Simulation summary

At the LAK on r2SCAN geometries level, a Ga atom (bonded to 5 O; to 4 O without the defect; 2.51 Å from the defect) at interstitial H (charge +1; as a hydroxyl; nearest metals Ga at 2.5 Å, Ga at 2.5 Å, Zn at 2.9 Å, In at 3.0 Å and In at 4.0 Å) in amorphous In-Ga-Zn oxide (In:Ga:Zn = 1:2:1) (remark: such values missed their lab check; a learned potential made the glass; includes a lasting rearrangement of the glass; the sign means little, as η is near 1) shows a ⁷¹Ga quadrupolar coupling constant C_Q of 20.4 MHz.

At the LAK on r2SCAN geometries level, a Ga atom (with a share of the trapped electrons; neighbours O at 1.85, 1.92 and 1.94 Å; nearest metal Zn at 2.43 Å; 1.47 Å from the defect) at an O vacancy with one H 2.8 Å away (charge -1; as H on metal; the missing O was bonded to 2 Ga and 1 Zn; the metals nearest to the vacant site are Ga at 1.5 Å, Zn at 1.9 Å, Ga at 2.1 Å, Zn at 3.3 Å and Ga at 3.4 Å) in amorphous GaZnO_x (Ga/Zn = 1/1) (remark: such values missed their lab check; a learned potential made the glass; metals trap two of the electrons) shows a ⁷¹Ga quadrupolar coupling constant C_Q of 23.0 MHz and an electric field gradient asymmetry parameter of 0.81.